First-principles data

[r²SCAN+rVV10] tetragonal HfO2 (#137): elongation of the equilibrium shape = 1, flatness of the equilibrium shape = 1.18, share of the equilibrium shape on its main form of face = 55 %, mean surface energy of the equilibrium shape = 1.602 J/m², formation energy of a 5 nm particle = -3.678 eV per atom, sphericity of the equilibrium shape = 0.91
[the study of adsorption in HSE06+D4 (starting from r²SCAN's structures)] TlAg2GaTe4 (I-4), (100) surface (remark: at this coverage): adsorption energy of H by HSE06+D4 = 0.45 eV
[DFT (r2SCAN)] triclinic Zn15OsO16 (#1): bulk modulus = 134 GPa
[r²SCAN+rVV10] rhombohedral YInS2 (#166): density = 4.39 g/cm³, energy above competing phases = 65 meV/atom, cohesive energy = 4.91 eV/atom
[r²SCAN+rVV10] tetragonal ZrTe4 (#124): density = 6.34 g/cm³, energy above competing phases = 19 meV/atom, cohesive energy = 3.86 eV/atom, states at Fermi level = 0.24 per eV per atom
[DFT (r2SCAN)] orthorhombic InAlN2 (#33), anion: N: energy of hydrolysis to NH3 = -1.34 eV per H₂O
[DFT (r2SCAN)] monoclinic ZrTa5C6 (#12): volume = 11.4 Å³ per atom
[DFT (r2SCAN)] Bi2PdO4 (P4/ncc), (001) surface: surface energy = 0.50 J/m²